DFT results

Q: What does r2SCAN+rVV10 give for a slab model of the tetragonal Hf0.5Zr0.5O2 (100) surface (P42/nmc, free-standing, 8 cation layers) (+1.5% equibiaxial strain, adsorbate-free, plane-by-plane Hf/Zr alternation, hkl relative to a 3.6 × 3.6 × 5.2 Å cell) (remark: not checked against measurements; the film left that phase as it relaxed, and what it became depends on the search)?
A: The surface excess stress per side of the slab, parallel to the 5.26 Å cell axis (negative if compressive) is -6.66 N/m, the excess stress per surface transverse to the 5.26 Å cell edge (positive values tensile) is 9.86 N/m and the excess shear stress abs(σ12) per slab surface (axis 1 along the 5.26 Å lattice vector) is 0.07 N/m.